Calculated properties

Within DFT-PBEsol, tetragonal KO$_{6}$ScTi$_{2}$ in I-42m, tetragonal (pressurized to 3 GPa) is found to have a hole effective mass (harmonic mean over directions) of 1.051 m0.